Calculated properties

Compound & Space group & Theory & Atomic volume [Å³ per atom] \\
\hline
NiSeO3 & Pnma & PBE & 11.2 \\
ordered AuBr0.5Cl0.5 & C2/m & r2SCAN+rVV10 & 25.1 \\
NiRuAs4 & C2/m & r2SCAN & 16.7 \\
Be3P2 & P42/nmc & r2SCAN & 13.2 \\